DFT results

crystal & symmetry & functional & result \\
\hline
Ga$_9$Ir$_2$La$_3$ & Immm & r2SCAN & colour parameter L* 79; CIE 1976 a* coordinate 0.00; b* (CIELAB color) 3; chroma C* 3 \\
GaPb$_4$Rb$_3$ & Pmmn & r2SCAN & principal component of the electric field gradient at the gallium site -3.11 ×10²¹ V/m²; η of the EFG at Ga 0.05; size of the Ga NMR quadrupolar coupling C$_Q$ 12.9 MHz; Ga NQR frequency ν$_{NQR}$ (highest line) 6.43 MHz \\
Cr$_2$NbO$_{24}$P$_6$V$_3$ & P1 & r2SCAN+U shifted to the HSE06 gap & refractive index at 589 nm for light polarized at 65° to b 1.84; refractive index at 589 nm at 11° to the c axis 1.87; refractive index at 589 nm for light polarized at 28° to b 1.94 \\
F$_7$Rb$_3$Zn & P4/mbm & r2SCAN & formation energy -2.37 eV per atom \\
Nb$_2$Ni$_2$Ru & P4/mbm & r2SCAN & bulk modulus B 237 GPa \\
CuZnGa3 & P-1 & r2SCAN & Bader volume averaged over Cu sites 15.8 Å^3; Bader volume averaged over Zn sites 16.9 Å^3; Bader volume averaged over Ga sites 18.2 Å^3 \\
CuMn$_2$Se$_6$Tl$_2$ & C2/m & r2SCAN & formation energy -0.48 eV per atom \\
CuSn$_4$ & I4/mmm & r2SCAN & formation energy 0.13 eV per atom \\
Ag$_2$LaSn & Fm$\bar{3}$m & r2SCAN & volume-specific absorption cross-section σ$_{abs}$/V of a small sphere in H₂O (400–700 nm) 21 μm²/μm³; volume-specific absorption cross-section σ$_{abs}$/V of a small sphere in H₂O (700–1350 nm) 5.8 μm²/μm³ \\
CePaTe4 & Imm2 & HSE06 & theoretical energy gap 0.00 eV \\
ordered LiBr$_{0.8}$Cl$_{0.2}$ & P3m1 & r2SCAN & avg. Bader charge (Li) 0.90 e; avg. Bader charge (Br) -0.90 e; avg. Bader charge (Cl) -0.91 e \\
Cu2Zn3Ga & C2/m & r2SCAN & unscreened Drude plasma energy 7.40 eV; minimum principal-axis bare plasma energy ħω_p,min 6.14 eV; lowest plasmon excitation energy 13.60 eV; plasmonic figure of merit −ε′/ε″ at 633 nm 0.24; solar absorptance α$_s$ (opaque) 28 %; luminous transmittance T$_{lum}$ for a 10 nm thin film 16 % \\